1. H⁻ + CO⁺ ion-pair channel of gas-phase HCO under electron impact: CCSD(T)//ωB97X-D3(BJ) (remark: not checked against measurements) Eth (thermochemical, 0 K) 13.87 eV